First-principles data

Sc-doped polar orthorhombic ZrO2 (Pca2₁) with Sc on 6.25% of cation sites and charge-compensating vacancies on 1.56% of O sites ((111) film at -2% biaxial strain, one quasi-random Zr30Sc2O63 cell) was studied in r²SCAN+rVV10 (remark: not checked against measurements), where its mean static dielectric constant at fixed strain equals 23.7, its low-frequency dielectric constant along the growth direction at constant strain equals 24.3, its mean high-frequency relative permittivity equals 5.01, its ε11^S (static, a = long axis) equals 20.1, its low-frequency dielectric constant along [010], clamped cell equals 24.2 and its κ along the polar axis c (static, fixed strain) equals 26.9.
Within r²SCAN+rVV10, polar orthorhombic (Pca21) HfO2 ((011) film at +1% biaxial strain) (remark: not checked against measurements) is found to have a mean static dielectric constant at fixed strain of 21.8, a low-frequency dielectric constant along the growth direction at constant strain of 22.5, a mean high-frequency relative permittivity of 4.73, an ε11^S (static, a = long axis) of 19.4, a low-frequency dielectric constant along [010], clamped cell of 23.6 and a κ along the polar axis c (static, fixed strain) of 22.5.
Within HSE06, polar orthorhombic HfO2 with Ce substituting for 18.8% of the cations (stress-free, one quasi-random Hf26Ce6O64 cell) is found to have a mean static dielectric constant at fixed strain of 25.1, an ε11^S (static, a = long axis) of 21.2, a low-frequency dielectric constant along [010], clamped cell of 25.9 and a κ along the polar axis c (static, fixed strain) of 28.1.
tetragonal (P42/nmc) Hf0.5Zr0.5O2 (clamped to the polar phase's (001) plane at -3% biaxial strain, in its own lowest orientation, one quasi-random Hf16Zr16O64 cell) was studied in r²SCAN+rVV10 (remark: this method missed its lab check), where its mean static dielectric constant at fixed strain equals 44.4, its out-of-plane static k value at fixed strain (4-fold axis perpendicular to the film plane) equals 17.1, its lowest principal static κ at fixed strain equals 17.1, its ε2^S (static, ε1^S ≤ ε2^S ≤ ε3^S, principal values) equals 51.1 and its largest eigenvalue of the static dielectric tensor at fixed strain equals 64.8.